a single Co adatom on Mo(110) with Pt in a quarter of its top layer by RPBE (remark: the same calculation in r2SCAN+rVV10 missed its lab check on metal adatoms; functionals disagree on its spin; the added element's arrangement is assumed) → adatom binding energy relative to the free atom (negative = bound) -3.890 eV